indium gallium aluminum arsenide (In4Ga2AlAs7) (C2) by HSE12s -> calculated band gap 1.0 eV
Ga4InP4Sb (Cm), cell parameters taken from InGa4As4Sb by GAM -> calculated band gap 0.4 eV
titanium tantalum silicide (Ti4TaSi5) (P4/mmm) by DFT (r2SCAN) -> calculated band gap 0.0 eV
zirconium germanide (Zr3Ge) (Pm-3n) by hybrid DFT (HSE06) -> calculated band gap 0.0 eV; vs observed: Zr3Ge (tP32 (Ti3P), P42/n): band gap 0 eV (a metal, no gap)
copper aluminum telluride (Pmm2) by hybrid DFT (HSE06) -> calculated band gap 1.6 eV; vs observed: CuAlTe2 (I-42d): band gap 2.06 eV (approximate)
HgPb5S3Te3 (P3m1) by r²SCAN+rVV10 -> calculated band gap 0.5 eV
Cu4Cl2IBr (I-4) by hybrid DFT (HSE06) -> calculated band gap 2.3 eV
Fe2BiNbO6 (R3) by HLE17 (remark: doubtful) -> calculated band gap 0.7 eV